DFT results

[r²SCAN] C1 Si1 (space group P6₃mc), slip by 1/3[21̄1̄0] on the (0001) plane, 4H stacking, shuffle set, stretched 3% along the slip-plane normal, including the work done against that constant stress: magnitude of the slip displacement vector = 3.078 Å